Crystal; Space group; Case; Theory; Remark; Calculated band-gap energy [eV]; measured
PbSSeZn; P3m1; +1.5% strain along [1-100], no Poisson relaxation; PBE0@PBE; doubtful: the step to a band edge, which was taken from another method's bands, may not hold here; 0.82; -
GaInP2; Fdd2; -; HSE06@PBE; -; 1.98; GaInP2 (phase not stated): band gap = 1.8 eV
CuNbWO6; R3; -; mBJ; -; 0.49; -
O6PbSrTi2; P4/mmm; -; DFT-LDA; -; 1.84; Pb0.5Sr0.5TiO3 (alloy): optical gap = 3.55 eV (film)
LuO8ScTa2; P2; -; HSE; -; 5.78; -
SSeZr; -; sheet; GGA-PBEsol; -; 0.55; -
Ge2ZrTiO6; P4/mmm; -; GGA-PBEsol; -; 1.11; -
AlGa3In2N6; Cm; -; revTPSS; -; 0.94; -